Relaxed structures from a DFT study of perovskite KTaO3; (111) film at -2% biaxial strain

They can include metastable forms, forms that only their symmetry keeps from distorting, and reference structures, such as a clean host or a free molecule. Many lattices were held, and may come from another functional. Learned potentials proposed many of the starting structures, and made any amorphous part.

A crystal, started in the perovskite structure (KTaO3), relaxed in PBEsol while clamped as a (111) film:
{"group": "R-3m", "cell": {"a": 5.525, "c": 7.023}, "sites": [["K", "3a", 0, 0, 0], ["O", "9e", 0, 0.5, 0], ["Ta", "3b", 0, 0, 0.5]]}

A crystal, started in the perovskite structure (KTaO3), relaxed in r2SCAN+rVV10 while clamped as a (111) film:
{"group": "R-3m", "cell": {"a": 5.519, "c": 7.012}, "sites": [["K", "3a", 0, 0, 0], ["O", "9e", 0, 0.5, 0], ["Ta", "3b", 0, 0, 0.5]]}

A crystal, started in the perovskite structure (KTaO3), relaxed in LDA while clamped as a (111) film:
{"group": "R-3m", "cell": {"a": 5.485, "c": 6.978}, "sites": [["K", "3a", 0, 0, 0], ["O", "9e", 0, 0.5, 0], ["Ta", "3b", 0, 0, 0.5]]}
